- InAl7N8 [Cm]: PBE calculated bandgap energy 3.22 eV